[harmonic transition-state theory on RPBE//rev-vdW-DF2] reaction Cu(cyclo[CCHCHCHCH])(P(CH3)3)* → Cu(P(CH3)3)* + cyclo[CCHCHCHCH]* on Cu(111): 200 °C forward rate constant, log10(k/s⁻¹) = 6.6, 300 °C forward rate constant, log10(k/s⁻¹) = 7.9, 400 °C forward rate constant, log10(k/s⁻¹) = 8.8, log₁₀(k_−1/s⁻¹), reverse step, per site with θ = 1 for each reacting adsorbate, T = 300 °C = 13.1
[harmonic transition-state theory on optB88-vdW//rev-vdW-DF2] loss of one I atom from adsorbed AlHI2 to the Mo(110) surface, leaving AlHI* and I* (remark: the same calculation in rev-vdW-DF2 missed its lab check on barriers; a bond is so stretched that an adsorbate may be little more than its pieces): 200 °C forward rate constant, log10(k/s⁻¹) = 10.9, 300 °C forward rate constant, log10(k/s⁻¹) = 11.1, 400 °C forward rate constant, log10(k/s⁻¹) = 11.3
[harmonic transition-state theory on r²SCAN+rVV10//rev-vdW-DF2] the reaction RuCl(CO)3* → Ru(CO)3* + Cl* on Ru(0001) (remark: the same calculation in rev-vdW-DF2 missed its lab check on barriers): 200 °C forward rate constant, log10(k/s⁻¹) = 12.3, 300 °C forward rate constant, log10(k/s⁻¹) = 12.3, 400 °C forward rate constant, log10(k/s⁻¹) = 12.3, log₁₀(k_−1/s⁻¹), reverse step, per site with θ = 1 for each reacting adsorbate, T = 300 °C = 10.8
[harmonic transition-state theory on RPBE//rev-vdW-DF2] reaction AlCpI2* → AlI2* + (Cp)* on Al-terminated Al3Ti(110): 200 °C forward rate constant, log10(k/s⁻¹) = 8.2, 300 °C forward rate constant, log10(k/s⁻¹) = 9.0, 400 °C forward rate constant, log10(k/s⁻¹) = 9.6, log₁₀(k_−1/s⁻¹), reverse step, per site with θ = 1 for each reacting adsorbate, T = 300 °C = 7.6, log10 of the probability of reaction per surface impingement from the gas at 300 °C = -0.6